Task: estimate the B3LYP-D4/C-PCM with no outer waters result for [Ti(C6H5O3)(OH)3(H2O)] in aqueous solution (distorted octahedral, singlet, ligand bound by 1 carbonyl O and 1 phenolic O; ligand, in any protonation state: maltolate).
Answer: O–H bond length of the H with the most positive partial charge 0.970 Å, E_ZPE 432.7 kJ/mol and number of atoms directly bonded to the titanium atom 6

Task: estimate the r2SCAN result for an In atom (bonded to 6 O; 3.58 Å from the defect) at interstitial H (charge -1; as H on metal; nearest metals In at 1.8 Å, Zn at 2.3 Å, Zn at 2.6 Å, Zn at 2.7 Å and In at 3.2 Å) in amorphous oxide of In and Zn in the atomic ratio 1:1 (remark: such values missed their lab check, which had only other elements; a learned potential made the glass; usually not the lowest form at this charge).
Answer: ¹¹⁵In quadrupolar coupling constant C_Q 119 MHz and electric-field-gradient (EFG) asymmetry η 0.56

Q: What does ωB97X-D3(BJ) give for the oxidative addition RhCl(CO)(g) + HI(g) → RhHClI(CO)(g)?
A: The Hirshfeld atomic charge q(Rh) in the product is 0.39 e.

Q: What does CCSD(T)//ωB97X-D3(BJ) give for dissociative electron attachment to gas-phase NiPr2 forming CH3⁻ and CH3CHNCH(CH3)2 (parent molecule: diisopropylaminyl radical) (remark: not checked against measurements)?
A: The thermochemical threshold at 0 K is 0.69 eV.

Q: What does r2SCAN+rVV10//rev-vdW-DF2 give for the reaction CCHCHC(C)C* → CCHCHCC* + C* on Ru(10-15) (remark: the same calculation in rev-vdW-DF2 missed its lab check)?
A: The intrinsic activation energy of the surface step, from the adsorbed reactant is 1.12 eV.

Q: What does HSE06 give for a pair made of a vacancy on the gallium sublattice and an oxygen-for-nitrogen substitution in gallium(III) nitride (charge 0, spin 1, about Cs symmetry, nucleus: N with 3 Ga at 1.87 to 1.88 Å, 3.44 Å from the atom with the most spin) (remark: the ground state is unsure)?
A: The net p-electron spin within the atom's projector augmented-wave sphere is 0.087 electrons.

Q: What does HSE06 give for a pair made of the hydrogen interstitial and a magnesium-for-silicon substitution in 4H-silicon carbide (4H polytype, charge +1, spin 1, on the quasi-cubic site of Si, about Cs symmetry, nucleus: Mg with 4 C at 2.10 to 2.16 Å, part of the defect, 2.13 Å from the atom with the most spin) (remark: the isotropic part lacks core polarization)?
A: The ²⁵Mg principal hyperfine coupling constant of smallest magnitude is 10.9 MHz, the ²⁵Mg A-tensor eigenvalue ranked second by absolute value is 11.4 MHz and the largest-magnitude ²⁵Mg A-tensor eigenvalue is 16.1 MHz.

Q: What does r2SCAN+rVV10 give for the reaction Si2H6(g) → Si2H5* + H* (dissociative adsorption; Si2H5 goes to the Ge atom and H to the Si atom) at the two atoms of one dimer (bare Ge and bare Si) on clean Ge(001)-2×1 (2.56 nm² cell)?
A: The d(Si–Ge) at the TS (bond formed) is 2.78 Å, the d(H–Si) at the TS (bond formed) is 1.58 Å, the R(Si-H) in the transition-state geometry, bond broken is 1.79 Å and the lower bound on ν‡ (imaginary mode, absolute value) is 147 cm-1.

Q: What does optB88-vdW//rev-vdW-DF2 give for MoCl5 on the Mo/Si-terminated (110) surface of tetragonal MoSi2 (remark: the same calculation in rev-vdW-DF2 missed its lab check)?
A: The E_ads (negative if bound) is -5.74 eV and the formation energy E_f with respect to solid molybdenum and gaseous HCl and H2 is -6.76 eV.

Task: estimate the PBE0-D3(BJ)//ωB97X-D3(BJ) result for the process FeH(CO)2(g) + e⁻ → Fe(CO)2(g) + H⁺(g) + 2e⁻ (remark: not checked against measurements; the double hybrid and the other functionals disagree; a ground state's spin is unsure).
Answer: thermochemical threshold at 0 K 16.03 eV

Task: estimate the r2SCAN+rVV10 result for Fe single atom on suspended monolayer h-BN containing a four-atom vacancy cluster (B + 3 nearest neighbours) (at its adsorption site) (remark: this method missed its lab check).
Answer: vertical distance from the sheet midplane 0.00 Å

Task: estimate the r2SCAN+rVV10 result for pseudomorphic Co/Pd(111) (remark: this method missed its lab check on wetting; the program warned about an electronic state; the slab's magnetism may be an artefact; the reference is hcp Co, though this method puts fcc lower).
Answer: layer 1 addition energy per atom, relative to the equilibrium bulk metal (negative: wets) 0.43 eV, film growth energy per atom for monolayer 2, referenced to the relaxed bulk metal 0.06 eV and change in surface free energy from the first ML at 0 K, with the metal chemical potential set to the bulk metal 1.05 J/m2

Q: What does r2SCAN give for gold vacancy (V(Au)) diffusion in gold (path: a nearest-neighbour hop) (remark: the same calculation in PBEsol missed its lab check)?
A: The pressure derivative of the migration barrier, dE_m/dP is 2.8 Å³, the minimum ∂Em/∂ε_biax over orientations, (111) plane, tensile strain positive is -22 meV/%, the strain derivative of the migration barrier for biaxial strain in the (111) plane (tensile positive), maximum over orientations is -7 meV/%, the lowest (signed) strain coefficient of the migration energy among orientations, under uniaxial tension along [100] is -44 meV/% and the upper limit over orientations of the slope of hopping barrier versus tensile strain, uniaxial loading along [100] is 19 meV/%.

Q: What does binary-encounter-Bethe (BEB) theory on Hartree-Fock orbitals with an ωB97M-V threshold give for gaseous MoCl(NCMe) (name: (acetonitrile)chloromolybdenum) (remark: not checked against measurements; Hartree-Fock's electronic state may differ from DFT's; a ground state's spin is unsure)?
A: The total EI cross section (50 eV) is 14.9 Å², the total EI cross section (70 eV) is 15.5 Å², the total EI cross section (100 eV) is 14.9 Å², the total EI cross section (200 eV) is 11.7 Å², the total EI cross section (500 eV) is 6.81 Å² and the total EI cross section (1000 eV) is 4.12 Å².

Q: What does r2SCAN-D4/SMD//B3LYP-D4 with no outer waters give for the aqueous conversion of [AsO2(HO2)2]⁻ (distorted tetrahedral, singlet, ligand bound by 2 O, protonated at O ×2) to [AsO(HO2)2(OH)2]⁻ (trigonal bipyramidal, singlet, ligand bound by 2 O, protonated at O ×2) (balanced by liquid water; ligand, in any protonation state: peroxide) (remark: not checked against measurements)?
A: The ΔG° at 25 °C is 5.3 kJ/mol.

Q: What does RPBE//rev-vdW-DF2 give for SiCl3F* dissociation into SiCl2F* and Cl* on the Si-terminated C49-TiSi2(021) surface (a < c < b) (remark: the saddle is mainly another motion than the bond's breaking)?
A: The transition-state energy referenced to the vapour-phase reactant is 1.06 eV.

Task: estimate the r2SCAN on r2SCAN+rVV10 geometries result for adsorbed atomic O on bare non-crystalline InGaZnO4 (adsorbed at an areal density of 0.86/nm²) (remark: one small patch, and a learned potential made the glass; a bond of the surface opens).
Answer: vacuum level (VL) shift due to the adsorbate, referenced to the adsorbate-free surface 0.01 eV

Task: estimate the r2SCAN+rVV10 result for the reaction O-H* + YCp3 → O-Y(C5H5)2* + CpH (first ligand exchange) on OH-terminated α-cristobalite SiO2(101), 4.9 single SiOH/nm² (surface supercell of 1.63 nm²) (remark: this method missed its lab check on barriers).
Answer: Ea from the adsorbed state 0.67 eV, TS energy vs. separated reactants -0.81 eV, ΔE‡_rev (adsorbed products) 0.62 eV and energetic span δE, max(Ej − Ei) with state j after state i, desorption included 0.78 eV

Q: What does DD-r2SCAN give for the hydrogen interstitial in rutile stannic oxide [P42/mnm] (lowest-energy configuration for each charge state) (remark: not checked against measurements)?
A: The relaxation volume ΔV_rel of the +1 charge state, Fermi energy at the valence band edge is 1.9 Å³, the ΔV_rel (q = +1, EF = EC) is 10.6 Å³, the strain derivative of the defect formation energy, dE_f/dε, for biaxial tension in the (001) plane, q = +1, EF at the VBM is -33 meV/%, the strain sensitivity of the defect formation energy under [100] uniaxial tensile stress, signed minimum over orientations (q = +1, Fermi level at VBM) is -36 meV/% and the max ∂E_form/∂ε for [100] uniaxial stress, tension positive, maximum taken over orientations, charge state q = +1, εF = VBM is 23 meV/%.

Task: estimate the scalar-relativistic r2SCAN result for an isolated Mg⁰–Ar⁰ atom pair (lowest electronic state found, relative to the separated-atom limit) (remark: not checked against measurements).
Answer: interaction energy ΔE_int at 1.5 Å 11.12 eV, interaction energy ΔE_int at 1.6 Å 7.732 eV, interaction energy ΔE_int at 1.8 Å 3.912 eV, interaction energy ΔE_int at 2 Å 2.142 eV, interaction energy ΔE_int at 2.2 Å 1.270 eV and interaction energy ΔE_int at 2.4 Å 0.799 eV

Task: estimate the r2SCAN+rVV10 result for a free-standing (-111) film of 8 cation layers cut from monoclinic (P21/c) Hf0.5Zr0.5O2 (Hf and Zr in alternate planes, with 4 × (O replaced by 2 F) on each face per 44 Å² cell) (remark: not checked against measurements).
Answer: cation Bader charge averaged over cation layer 1 (layer 1 at the face with the higher vacuum level) 2.73 e, cation Bader charge averaged over cation layer 2 (layer 1 at the face with the higher vacuum level) 2.67 e, cation Bader charge averaged over cation layer 3 (layer 1 at the face with the higher vacuum level) 2.66 e, cation Bader charge averaged over cation layer 4 (layer 1 at the face with the higher vacuum level) 2.67 e, cation Bader charge averaged over cation layer 5 (layer 1 at the face with the higher vacuum level) 2.67 e and cation Bader charge averaged over cation layer 6 (layer 1 at the face with the higher vacuum level) 2.66 e

Q: What does HSE06 give for free-standing 2H-MoS2 monolayer containing Ti_Mo beside V_S (remark: such values missed their lab check)?
A: The (-1/-2) charge transition level above the VBM is 2.06 eV, the (-1/-2) charge transition level below the CBM is 0.16 eV and the ε(-1/-2) − E_vac is -4.31 eV.

Task: estimate the r2SCAN+rVV10 result for wurtzite Al0.75Sc0.25N with La on 8.33% of the cation sites (stress-free, one quasi-random Al32Sc12La4N48 cell).
Answer: effective coordination number of nitrogen 3.6 and mean bond distance of N to its bonded neighbours 1.951 Å

Q: What does PBE0-D3(BJ) give for the gas-phase reaction Ir(C5Me5)(cod) + NH3 → Ir(NH2)(cod) + C5Me5H (cod: 1,5-cyclooctadiene) (remark: not checked against measurements; the saddle lies below the separated products; the functionals disagree widely; the barrier from the reactants' complex may be much higher)?
A: The enthalpy of activation, ΔH‡, at T = 298 K for a single step, with separated reactants as the zero of enthalpy is 169.8 kJ/mol and the activation entropy ΔS‡ at 298 K and 1 bar, elementary step, referenced to the isolated reactants is -173 J/(mol K).

Q: What does PBEsol ΔSCF on r2SCAN+rVV10 geometries give for an F atom (bonded to Si of the surface) of reacted CF2 (split into CF (on Co and Si) and F (on Si)) on adsorbate-free CoSi2(111) cut to expose an intact Si-Co-Si sandwich layer (adsorbed at an areal density of 0.91/nm²) (remark: its lab check passed, but had no case like this; other products may be lower)?
A: The EB(F 1s) (EF = 0, calibrated to one experimental line) is 685.15 eV.

Task: estimate the r2SCAN result for an ordered alloy with As substituting for 1 of 32 Si atoms in silicon [Fd-3m] (neutral Si31As supercell, space group I-43m, (111)[11-2] shear, all other stress components relaxed).
Answer: energy increase ΔE relative to the unsheared crystal at 21% shear strain 107.4 meV atom⁻¹, energy increase ΔE relative to the unsheared crystal at 24.5% shear strain 143.5 meV atom⁻¹, energy increase ΔE relative to the unsheared crystal at 28% shear strain 182.5 meV atom⁻¹, energy increase ΔE relative to the unsheared crystal at 31.5% shear strain 222.8 meV atom⁻¹, energy increase ΔE relative to the unsheared crystal at 35% shear strain 263.5 meV atom⁻¹ and energy increase ΔE relative to the unsheared crystal at 38.5% shear strain 305.3 meV atom⁻¹

Task: estimate the PBEsol result for (0001) cleavage through a layer of substitutional Li on Co sites in cobalt [P63/mmc] (1 Li per 4 primitive in-plane unit cells (planar density 4.78 × 10¹⁴ cm⁻²), electrically neutral cell, fracture plane between layers initially 1.98 Å apart).
Answer: rigid-body separation energy E_sep at a crack opening of 2.2 Å 4.362 J/m2 and unrelaxed cleavage energy at full separation 4.749 J/m2

Q: What does HSE06 give for a silicon-for-oxygen substitution in PZT 50/50 [R3m] (at the 9b lattice site, whose 1 titanium and 1 zirconium neighbours lie at a mean distance of 2.05 Å) (remark: the host's gap is unsure)?
A: The (+4/+2) charge transition level above the VBM is 2.85 eV, the (+4/+2) charge transition level below the CBM is 1.08 eV, the (+2/-2) charge transition level above the VBM is 2.99 eV and the (+2/-2) charge transition level below the CBM is 0.94 eV.

Q: What does r2SCAN+rVV10 give for Al0.67Sc0.33N in the sodium chloride structure with Mg occupying 8.33% of the cation positions and O occupying 8.33% of the anion positions (zero stress, one Al28Sc16Mg4N44O4 special quasirandom structure (SQS)) (remark: not checked against measurements)?
A: The lattice parameter a is 4.229 Å.

Task: estimate the rev-vdW-DF2//r2SCAN+rVV10 result for Cl-covered Pt(110) at a coverage of 2.3 Cl atoms/nm², starting from the clean surface (cell area 0.87 nm²) (remark: its electronic state is in doubt; r2SCAN+rVV10 missed its lab check on level shifts; r2SCAN+rVV10's magnetism here may be an artefact).
Answer: vacuum level relative to the Fermi level 5.69 eV and change in surface work function compared with the surface before modification 0.12 eV

Q: What does PBEsol on r2SCAN+rVV10 geometries give for a short-circuited SrRuO3/PbTiO3/SrRuO3 (001) capacitor with a tetragonal P4mm film and RuO2-terminated electrodes (17 cation planes thick, ending in PbO, cubic perovskite SrRuO3 strained to fit the film, abrupt single-domain model, with Ba in place of all the outermost cations at its top interface, polarized away from the top interface) (remark: not checked against measurements; sensitive to spin; a band edge is near the Fermi level in r2SCAN+rVV10, so carriers may spill into the film)?
A: The internal electric field along the film normal (positive along the polarization) is -4.0 MV/cm.

Task: estimate the rev-vdW-DF2 on r2SCAN+rVV10 geometries result for the reaction Si-O + HBr → Si-Br + H-O of one molecule with one Si-O bond in OSG network (SiCOH) of composition Si27C18O45H54 with 1.5 silicon atoms per CH3 group (representative scissile bond of 1.62 Å, attacked Si center 4-fold coordinated by O, departing O 2-fold by Si with a bond angle of 139°) (remark: barely checked against measurements; the glass is a bond-switching model; probably about 0.2 eV too low, to judge by coupled cluster on molecules).
Answer: saddle-point energy (isolated molecule + pristine glass taken as zero) 1.17 eV and activation energy relative to the molecule's lowest-energy state next to the bond 1.54 eV